First-principles data

amorphous mixed oxide of indium, gallium and zinc in the atomic proportions 2:2:1, O atom (bonded to 3 In and 1 Ga; 3.87 Å from the defect) at interstitial H (charge -1; as H on metal; nearest metals In at 1.9 Å, In at 2.0 Å, In at 2.2 Å, Zn at 2.9 Å and Ga at 3.2 Å) by HSE06 on r2SCAN geometries (remark: such values missed their lab check; a learned potential made the glass; usually not the lowest form at this charge) => ¹⁷O NMR quadrupolar coupling parameter C_Q -3.23 MHz